First-principles data

rhombohedral BiCaO<sub>3</sub> (R3, No. 146)
functional: DFT (r2SCAN)
magnetic moment: 0.00 Bohr magnetons per atom

hexagonal Co<sub>7</sub>Ir (P-6m2, No. 187)
functional: DFT (r2SCAN)
magnetic moment: 1.65 Bohr magnetons per atom